Calculated properties

Formula, System, Functional, Remark, "log10(net TOF / s⁻¹) at 150 °C, without competing reactions", "log10(net TOF / s⁻¹) at 250 °C, without competing reactions", "log10(net TOF / s⁻¹) at 350 °C, without competing reactions"
amorphous SiO2 film surface with an areal OH density of 4.1/nm², "reaction O-H* + Ti(NMe2)4 → O-Ti(NMe2)3* + HNMe2 (Ti(NMe2)4 = tetrakis(dimethylamido)titanium) at a full inhibitor layer of bis(dimethylamino)dimethylsilane (bound by SiMe2(NMe2)2 + H* → SiC4H12N* + C2H7N; 2.1 per nm²), in-plane cell area 1.45 nm², pressure of the gas 10 Pa", transition-state theory on rev-vdW-DF2//r2SCAN+rVV10, not checked against measurements; an unconfirmed saddle; one patch of a glass that a learned potential made; the slab has a lower form; with estimated vibrations, -4.7, -4.5, -4.4